{"compound": "cubic Zn3Al", "space_group": "Pm-3m, No. 221", "system": "on the lattice of AlPd3", "method": "GGA-PBEsol", "lowest optical phonon at the zone centre (negative if imaginary) [cm⁻¹]": 118.3}
{"compound": "tetragonal SnMoW", "space_group": "I4/mmm, No. 139", "system": "-0.5% biaxial strain in the (001) plane", "method": "r²SCAN", "lowest optical phonon at the zone centre (negative if imaginary) [cm⁻¹]": 66.63}
{"compound": "hexagonal Cu2Ni3La", "space_group": "P6/mmm, No. 191", "system": "-2.4% biaxial strain in the (0001) plane", "method": "r²SCAN", "lowest optical phonon at the zone centre (negative if imaginary) [cm⁻¹]": 46.56}
{"compound": "tetragonal In4Ag2Zr", "space_group": "P4/mmm, No. 123", "method": "GGA-PBEsol", "lowest optical phonon at the zone centre (negative if imaginary) [cm⁻¹]": 60.16, "resistivity from phonons at 300 K (in the basal plane) [μΩ cm]": 13.78, "resistivity from phonons at 300 K (along c) [μΩ cm]": 26.25, "electron-phonon coupling constant λ": 0.346, "electrons' mean free path at 300 K [nm]": 11.19}
{"compound": "trigonal WAl2O6", "space_group": "P-31m, No. 162", "system": "at 7.5 GPa", "method": "GGA-PBEsol", "lowest optical phonon at the zone centre (negative if imaginary) [cm⁻¹]": 263.3, "mean lattice thermal conductivity at 300 K [W/(m K)]": 30.73, "lattice thermal conductivity across the c axis at 300 K [W/(m K)]": 29.08, "lattice thermal conductivity along the c axis at 300 K [W/(m K)]": 34.02, "mean lattice thermal conductivity at 300 K with a single isotope of each element [W/(m K)]": 31.12}
{"compound": "rhombohedral AlZnPTe", "space_group": "R3m, No. 160", "method": "r²SCAN", "lowest optical phonon at the zone centre (negative if imaginary) [cm⁻¹]": 73.46, "mean lattice thermal conductivity at 300 K [W/(m K)]": 22.74, "lattice thermal conductivity across the c axis at 300 K [W/(m K)]": 25.66, "lattice thermal conductivity along the c axis at 300 K [W/(m K)]": 16.90, "mean lattice thermal conductivity at 300 K with a single isotope of each element [W/(m K)]": 24.40}
{"compound": "VIn2F4", "space_group": "I4/mmm", "method": "r²SCAN", "lowest optical phonon at the zone centre (negative if imaginary) [cm⁻¹]": -44.53}
{"compound": "MgBeZn2O4", "space_group": "I-42m", "method": "PBE0", "lowest optical phonon at the zone centre (negative if imaginary) [cm⁻¹]": 173.3}
{"compound": "open-framework Si (Si24)", "space_group": "Cmcm, No. 63", "system": "+0.8% uniaxial strain along [010]", "method": "SevenNet-l3i5 (machine-learned potential)", "lowest optical phonon at the zone centre (negative if imaginary) [cm⁻¹]": 58.24}
{"compound": "NaSnH", "space_group": "Ama2", "method": "GGA-PBEsol", "lowest optical phonon at the zone centre (negative if imaginary) [cm⁻¹]": 42.38}
{"compound": "tetragonal Al2NP", "space_group": "P-4m2, No. 115", "method": "PET-OMAD-S (machine-learned potential)", "lowest optical phonon at the zone centre (negative if imaginary) [cm⁻¹]": 210.7}
{"compound": "hexagonal SnMo2C", "space_group": "P-6m2, No. 187", "method": "GGA-PBEsol", "lowest optical phonon at the zone centre (negative if imaginary) [cm⁻¹]": 101.6, "electrons' mean free path at 300 K [nm]": 1.840}